Calculated properties

rev-vdW-DF2 + harmonic transition-state theory run on F ingress at the Sc-terminated (010) face of ScSi, axes c < a < b, the most weakly bound atom of an adsorbed layer of 10.3 F atoms/nm² (6 per cell), with the others left on the surface, from its most stable site on the surface to that up to 2.15 Å deep (remark: not checked against measurements; rough, as the saddle is mainly a motion of other atoms; the saddle leads to a state with another adatom moved) finished: log10 k (k in s⁻¹) at 200 °C = -1.2, log10 k (k in s⁻¹) at 300 °C = 1.2, log10 k (k in s⁻¹) at 400 °C = 2.9
RPBE + harmonic transition-state theory on rescaled rev-vdW-DF2 geometries and vibrations run on bulkward diffusion of F at RuSi(110) with the CsCl structure (Ru/Si termination), the most weakly bound atom of an adsorbed layer of 5.5 F atoms/nm² (4 per cell), with the others left on the surface, from its most stable site on the surface to that 2.15 to 4.3 Å deep (remark: not checked against measurements; metastable, as a structure with another adatom moved lies lower; a lower route may have been missed; a lower minimum on the outer side makes the barrier from there higher; the saddle leads to a state with a displaced host atom; the saddle leads to a state with another adatom moved) finished: log10 k (k in s⁻¹) at 200 °C = -39.2, log10 k (k in s⁻¹) at 300 °C = -30.3, log10 k (k in s⁻¹) at 400 °C = -24.0
BEEF-vdW + harmonic transition-state theory on rescaled rev-vdW-DF2 geometries and vibrations run on indiffusion of atomic hydrogen at the silicon/titanium-terminated TiSi(210) surface, axes b < c < a, 1.0 H atoms/nm², from its most stable site on the surface to that up to 2.15 Å deep, no tunneling (remark: not checked against measurements) finished: log10 k (k in s⁻¹) at 200 °C = 7.1, log10 k (k in s⁻¹) at 300 °C = 8.2, log10 k (k in s⁻¹) at 400 °C = 8.9
transition-state theory on r2SCAN+rVV10 run on x = 1.75 composition of a-SiOₓ modeled by Si40O70, reaction Si-O + H2 → Si-H + H-O of one molecule with one Si-O bond, at one 1.65 Å bond picked for a low transition state, with the attacked Si bonded to 3 O and 1 Si, and the leaving O to 2 Si at an angle of 135° to the bond (remark: not checked against measurements; the glass is a bond-switching model; may be several orders of magnitude too high; no tunnelling or back reaction) finished: log₁₀ of the elementary-step rate constant in s⁻¹ once the molecule has reached the bond, at 25 °C = -23.5, log10 of the reaction rate per bond in s⁻¹ at 25 °C, in equilibrium with the gas at 1 bar = -26.0
transition-state theory on ωB97M(2)//PBE0-D3(BJ) with Lindemann falloff run on gas-phase reaction CH2CHNCCH2 → CH2CNH + C2H2 (remark: the same calculation in ωB97M-V missed its lab check on main-group rates) finished: common logarithm of the gas-phase rate coefficient in s⁻¹ at 300 °C, N2 pressure 100 Pa = -18.9
r2SCAN+rVV10 + harmonic transition-state theory on rescaled rev-vdW-DF2 geometries and vibrations run on inward migration of atomic fluorine at the (111) surface of iridium, the most weakly bound atom of an adsorbed layer of 5.2 F atoms/nm² (3 per cell), with the others left on the surface, from its most stable site on the surface to that 2.15 to 4.3 Å deep (remark: not checked against measurements; metastable, as a structure with another adatom moved lies lower; rough, as the saddle is mainly a motion of other atoms; the saddle leads to a state with a displaced host atom; the saddle leads to a state with another adatom moved) finished: log10 k (k in s⁻¹) at 200 °C = -57.9, log10 k (k in s⁻¹) at 300 °C = -45.6, log10 k (k in s⁻¹) at 400 °C = -37.0
r2SCAN+rVV10 + harmonic transition-state theory on rescaled rev-vdW-DF2 geometries and vibrations run on inward diffusion of P at the Al-terminated RuAl(100) surface, 1.4 P atoms/nm², from its most stable site on the surface to that 2.15 to 4.3 Å deep (remark: not checked against measurements; the saddle leads to a state with a displaced host atom) finished: log10 k (k in s⁻¹) at 200 °C = -34.7, log10 k (k in s⁻¹) at 300 °C = -26.5, log10 k (k in s⁻¹) at 400 °C = -20.8
rev-vdW-DF2 + harmonic transition-state theory run on inward diffusion of F at the Ni-terminated δ-Ni2Si(100) surface, axes b < a < c, the most weakly bound atom of an adsorbed layer of 9.6 F atoms/nm² (5 per cell), with the others left on the surface, from its most stable site on the surface to that up to 2.15 Å deep (remark: not checked against measurements; the layer reconstructs the surface, and other reconstructions may be lower; metastable, as a structure with another adatom moved lies lower; the saddle leads to a state with another adatom moved) finished: log10 k (k in s⁻¹) at 200 °C = -15.1, log10 k (k in s⁻¹) at 300 °C = -10.2, log10 k (k in s⁻¹) at 400 °C = -6.7